Calculations on ScZnAlO4 in R3m (+2% biaxial strain in the (0001) plane, other dimensions held) with PW91 yield a calculated band gap of 3.2 eV.
Calculations on PbSn3Ga4 in I-42m, no. 121 with PBEsol yield a lattice constant a of 7.762 Å, a lattice constant c of 6.162 Å, a density of 7.535 g/cm³ and a mean distance to the nearest neighbour of 2.828 Å.
With PET-OMat-S (machine-learned potential), we obtain for TiW4 in R-3m, no. 166 (remark: without LO-TO splitting) a highest zone-center phonon frequency of 277 cm-1.
Calculations on a two-dimensional structure of molybdenum diselenide with LDA yield a calculated smallest direct gap of 1.626 eV.